Computed values

r2SCAN+U+rVV10 predicts that Rb2CrCl4 (I4/mmm) has a magnetic moment at the Cr site of 3.51 μB. In the lab, it shows an ordered moment of 3.8 μB (K2NiF4 type, for Cr, 4.3 K, neutron scattering).

DFT-r2SCAN predicts that Li4AgPu3S8 (lithium silver plutonium sulfide) (R-3m) has a magnetic moment at the Ag site of -0.05 μB and a magnetic moment at the Pu site of 4.28 μB.

DFT-r2SCAN gives TiFe3 (P4/mmm) a magnetic moment at the Ti site of -0.99 μB.

DFT-r2SCAN predicts that intermetallic CrNi7 (Fm-3m) has a magnetic moment at the Cr site of 2.63 μB.